Simulation summary

the PbCuLa(10-13) surface in P63/mmc, No. 194 was studied in r2SCAN+rVV10, where its γ_surf equals 1.2 J/m^2.

IrZnF6 in R-3, No. 148 was studied in r2SCAN (remark: the magnetic order is undecided), where its magnetic moment equals 0.1 μB per atom.

half-Heusler PdMgSb was studied in r2SCAN+rVV10, where its cell volume per atom equals 21 A^3/atom.

tetragonal YNbO4 in I41/a was studied in BEEF-vdW, where its magnetic moment equals 0.0 μB per atom.

Ga4NiPa2Te2 in I4/mmm, No. 139 was studied in r2SCAN, where its energy relative to competing phases equals 21 meV per atom and its electronic DOS g(EF) equals 0.70 per eV per atom.

Within PBEsol, Sn2CuZr in P4/nmm, No. 129 is found to have a heat of formation of -0.4 eV per atom.

Within r2SCAN, CaNi2Si2 in I4/mmm is found to have a cell volume per atom of 15 A^3/atom.

Within r2SCAN+rVV10, YPaO4 in I41/amd is found to have a heat of formation of -4.1 eV per atom.

Within VASP (PBEsol), a diamond (C) crystal grown at a temperature of 1700 °C with 10^19.6 boron atoms per cubic centimeter is found to have a log10 of the hole concentration in cm⁻³ of 18.59, an acceptor level above the valence band maximum of 0.253 eV, a solid solubility as log10(atoms/cm³) of 20.32 and a supersaturation in energy terms of -0.651 eV.

Within vdW-DF-cx, PbMgGe2Cl14 in P-3 is found to have a crystallographic density Dx of 2.63 g cm⁻³ and an energy relative to competing phases of 51 meV per atom.

EuLaSb in I4/mmm, No. 139 was studied in r2SCAN+rVV10, where its cell volume per atom equals 32 A^3/atom.

the GaCu(0001) surface in P6/mmm, No. 191 was studied in learned potential, on a structure that it relaxed and DFT didn't, where its machine-learning force field (MLFF) adsorption energy ΔE_ads of H at a geometry relaxed only with the MLFF equals -0.06 eV, its MLIP adsorption energy of CH3 at the MLIP-relaxed geometry, without DFT relaxation equals 0.75 eV and its adsorption energy difference (H minus CH3) from a machine-learning interatomic potential at its own optimized geometry without DFT reoptimization equals -0.81 eV.